polar orthorhombic (Pca21) Hf0.5Zr0.5O2 with Al on 6.25% of the cation sites, Gd on 6.25% of the cation sites and compensating vacancies on 3.12% of the O sites (stress-free, one quasi-random Hf14Zr14Al2Gd2O62 cell) was studied in r2SCAN+rVV10, where its mean Bader charge of O equals -1.38 e.